[HSE06-D3(BJ)//r2SCAN+rVV10] pseudomorphic Ge0.875Sn0.125(001)-2×1 on the Ge lattice (−1.9% strain), with co-adsorbed H on sites surrounding the reaction site, reaction Cl* + H* → HCl(g) (recombinative desorption) at the two atoms of one dimer (Ge-Cl and Ge-H), surface supercell of 2.56 nm² (remark: not checked against measurements; one random arrangement of the alloy): reaction energy including product desorption = 1.94 eV, E_rxn, adsorbed final state, no desorption = 1.70 eV, energy required to desorb the gaseous product = 0.25 eV